We ran DFT-r2SCAN on the recoil ejection of F from the surface of pristine Si(100) in the p(2×2) buckled-dimer reconstruction after an uptake of 1.7 F atoms nm⁻² (F knocked outward at 0° to the surface normal, no atom higher, 1 F-Si bond to the substrate, 1.18 nm² supercell at 0 K) and found that its bond length d_F–Si to the substrate before the impulse is 1.62 angstrom and its pre-recoil Bader charge Q$_B$ of the F that receives the kick is -0.85 e.